Calculated properties

compound & case & method & remark & ε(+2/+1) − E_VBM, a-Al₂O₃ [eV] \\
\hline
V_O defect in the interface region of a-Al₂O₃ on a-SiO₂ & 4-coordinated site (all Al) in amorphous Al₂O₃, 5.2 Å away from interface 1 & DFT (r2SCAN) & one site in one model; a metastable level in HSE06; the glass itself may hold the carrier; a nearby site is lower; a lower state of another sort isn't counted; includes a wider rearrangement of the stack; not converged with the cell's size; a lower structure may be missing; the same calculation in HSE06 missed its lab check & 3.78 \\